First-principles data

Within PBE0, Ca3MgF8 (Immm, #71) is found to have a theoretical band-gap energy of 9.6 eV.
A (010) slab of BaAg2HfSe4 (I222, #23) (film thickness 11.4 Å) was studied in TASK, where its theoretical band-gap energy equals 2.4 eV.